Calculated properties

Cu4NiCd (P4/mmm), on the lattice of Pt4NiCd by HSE06 → D(E) averaged from about 0.2 eV below to about 0.2 eV above E_F 0.301 states/eV per atom
YRuPO (P4/nmm), biaxially strained by +1% in the (001) plane, cell otherwise fixed by PBEsol → D(E) averaged from about 0.2 eV below to about 0.2 eV above E_F 0.318 states/eV per atom, strain energy per atom 3.228 meV/atom, mean in-plane stress σ_∥ (positive = tensile) 3.482 GPa
BaSbTe2F (P4/mmm) by TASK → D(E) averaged from about 0.2 eV below to about 0.2 eV above E_F 0.000 states/eV per atom
VNi (P4/nmm) by LDA → D(E) averaged from about 0.2 eV below to about 0.2 eV above E_F 0.858 states/eV per atom, mean magnitude of the group velocity on the Fermi surface 2.716 10⁵ m/s
TiNi4Al5 (P4/mmm), +1% biaxial strain parallel to (001) by LDA → D(E) averaged from about 0.2 eV below to about 0.2 eV above E_F 0.502 states/eV per atom
UFe2Si2 (I4/mmm) by PBEsol+SOC → D(E) averaged from about 0.2 eV below to about 0.2 eV above E_F 1.072 states/eV per atom, maximum local spin moment 0.134 μB, highest atom-resolved orbital moment m_L in absolute value 0.158 μB
CuAlOSe (P4/nmm) by LDA+U → D(E) averaged from about 0.2 eV below to about 0.2 eV above E_F 0.228 states/eV per atom
Zr2Ta2NbCo (C2/m), +2% uniaxial strain along [001] by HSE06 → D(E) averaged from about 0.2 eV below to about 0.2 eV above E_F 0.364 states/eV per atom
TbNiC2 (Amm2) by r2SCAN → D(E) averaged from about 0.2 eV below to about 0.2 eV above E_F 0.775 states/eV per atom, mean magnitude of the group velocity on the Fermi surface 1.580 10⁵ m/s, spin polarization near the Fermi level -57.40 %, maximum local spin moment 6.000 μB
Sc2PdGa2 (P4/mbm) by r2SCAN → D(E) averaged from about 0.2 eV below to about 0.2 eV above E_F 0.597 states/eV per atom, Hill shear modulus 50.85 GPa, Young's modulus (Voigt–Reuss–Hill average) 131.0 GPa, stiffness matrix element C11 150.0 GPa, stiffness matrix element C12 112.1 GPa, stiffness matrix element C13 65.89 GPa
PdAuAg2 (P-3m1) by LDA → D(E) averaged from about 0.2 eV below to about 0.2 eV above E_F 0.329 states/eV per atom, mean magnitude of the group velocity on the Fermi surface 6.964 10⁵ m/s
Ga2SSe2 (Immm) by PBEsol → D(E) averaged from about 0.2 eV below to about 0.2 eV above E_F 0.326 states/eV per atom
CoRh (Pnma), on the lattice of CoNi by r2SCAN → D(E) averaged from about 0.2 eV below to about 0.2 eV above E_F 1.049 states/eV per atom, spin polarization near the Fermi level 16.74 %, maximum local spin moment 1.850 μB
MnCoNi6 (Pmm2), uniaxial [001] strain of +0.75% by PBEsol → D(E) averaged from about 0.2 eV below to about 0.2 eV above E_F 1.196 states/eV per atom, spin polarization near the Fermi level -54.56 %, maximum local spin moment 3.031 μB, strain energy per atom 0.413 meV/atom, tension-positive uniaxial stress 1.914 GPa
Y4CdAuZn2 (Pmm2) by HSE06 → D(E) averaged from about 0.2 eV below to about 0.2 eV above E_F 0.487 states/eV per atom
Pt3Cu5 (Cmmm) by PBEsol (remark: doubtful) → D(E) averaged from about 0.2 eV below to about 0.2 eV above E_F 0.581 states/eV per atom